First-principles data

| crystal | space group | expt. | theory | remark | calculated band-gap energy [eV] |
|---|---|---|---|---|---|
| half-Heusler LiMgBi | - | band gap = 0.4 eV (antifluorite type) | HSE | - | 1.1 |
| orthorhombic Ba₂SiO₄ | Pnma | - | HSE | - | 6.4 |
| C₈H₂₄F₆N₂Tc | R3̄ | - | HSE | - | 4.5 |
| La2ZrTe5 | Pnma | - | HSE | - | 0.8 |
| ZrCo4Ag | F-43m | - | r²SCAN | - | 0.0 |
| Sr2AgPbCl8 | P-1 | - | HSE | - | 1.5 |
| ZrTi2Pt4Sb4 | I-42m | - | HSE | - | 1.6 |
| In5GaF8 | I-4 | - | HSE | - | 3.1 |
| Ga4SnSb2Se | I-42m | - | HSE | - | 0.7 |
| BaSrSn | Pnma | - | HSE | - | 0.5 |
| lithium uranium selenide (Li₈USe₆) | R3̄ | - | HSE | - | 2.7 |
| TbTmGeI2 | P3m1 | - | HSE | 4f levels left out | 0.5 |
| thallium strontium nickel oxide (TlSr₃NiO₆) | C2/c | - | HSE | - | 2.4 |
| RaEuCuFeO₅ | P4mm | - | HSE | - | 2.6 |
| thallium mercury neptunium bromide (Tl₂HgNpBr₈) | P2/m | - | HSE | - | 2.3 |
| TlCrH₂Cl₈ | P1̄ | - | HSE | - | 3.3 |